Computed values

With PBE0-D3(BJ) on r²SCAN+rVV10 geometries, we obtain for Al3O3N in the amorphous state (based on 5 structures with 112 atoms each) (remark: a learned potential made the glass) a calculated Γ-point bandgap (median, with band-tail states) of 5.35 eV.

With r²SCAN+rVV10, we obtain for amorphous Zr2Al2O7 (over 5 cells of 110 atoms) (remark: a learned potential made the glass) a calculated Γ-point bandgap (median, with band-tail states) of 3.95 eV.

With r²SCAN on r²SCAN+rVV10 geometries, we obtain for the densified form of amorphous SiO2 (based on 5 structures with 120 atoms each) (remark: the glass is a bond-switching model) a calculated Γ-point bandgap (median, with band-tail states) of 6.24 eV.